DFT results

Formula	Symmetry	Case	Functional	Result
NiCuSb2	P-3m1	(10-11) surface, ending in Sb over Cu and, on the other side, ending in Ni over Sb	r2SCAN	averaged surface energy E_surf 0.95 J m-2; mean tensile surface stress τ (in-plane average) 0.8 N/m
ordered GeSe0.25S0.75 (1 0 3) surface	Pm	top layer Ge, then 2 S and, on the other side, top layer GeSeS, then Ge	r2SCAN+rVV10	averaged surface energy E_surf 0.26 J m-2; mean tensile surface stress τ (in-plane average) 0.3 N/m
ZrFe6P4 (20-21) surface	P-6m2	top layer P, then 2 P and, on the other side, top layer FeP, then Fe	r2SCAN	averaged surface energy E_surf 1.63 J m-2; mean tensile surface stress τ (in-plane average) 0.2 N/m
Mg2RuO4 (1 0 0) surface	P4122	top layer a half layer of O, then 2 Mg	r2SCAN	averaged surface energy E_surf 1.75 J m-2; occupied surface-state level above the bulk VBM 0.23 eV; mean tensile surface stress τ (in-plane average) 0.6 N/m
Sr3CaIr2O9 (1 0 1) surface	P21/c	top layer O, then Sr3O and, on the other side, top layer 3 O, then CaIr2	r2SCAN	averaged surface energy E_surf 1.22 J m-2; mean tensile surface stress τ (in-plane average) 1.3 N/m
GaSi64	P-43m	(111) surface, ending in 16 Si over 15 Si and, on the other side, ending in Ga over 16 Si	r2SCAN	averaged surface energy E_surf 1.48 J m-2; mean tensile surface stress τ (in-plane average) 0.4 N/m
MgCr3(SO4)6 (0001) surface	R3	top layer 3 O, then 3 O and 3 S and, on the other side, top layer Cr, then MgO3	r2SCAN	averaged surface energy E_surf 1.27 J m-2; mean tensile surface stress τ (in-plane average) -0.6 N/m
Nb2Be17 (0001) surface	R-3m	top layer Be, then 3 Be and, on the other side, top layer Nb2Be6, then Be	r2SCAN	averaged surface energy E_surf 2.58 J m-2; mean tensile surface stress τ (in-plane average) 1.2 N/m
Cu2MnAl Heusler alloy (1 1 1) surface	-	top layer a half layer of Cu, then Mn and, on the other side, top layer a half layer of Cu, then Al	r2SCAN	averaged surface energy E_surf 1.87 J m-2; mean tensile surface stress τ (in-plane average) 1.4 N/m
skutterudite Rh2Ge3Se3 (11-20) surface	-	top layer Ge2Se2, then Rh4Ge2Se2 and, on the other side, top layer Se, then Ge	r2SCAN	averaged surface energy E_surf 1.15 J m-2; mean tensile surface stress τ (in-plane average) -0.1 N/m
La2MgIn8 (0 0 1) surface	P4/mmm	top layer Mg, then 2 In and, on the other side, top layer 2 In, then LaIn	r2SCAN	averaged surface energy E_surf 0.82 J m-2; mean tensile surface stress τ (in-plane average) 1.7 N/m
Cu2GaAlTe4 (1 1 0) surface	I-4	top layer CuAlTe2, then CuGaTe2 and, on the other side, top layer CuGaTe2, then CuAlTe2	r2SCAN+rVV10	averaged surface energy E_surf 0.51 J m-2; mean tensile surface stress τ (in-plane average) 0.5 N/m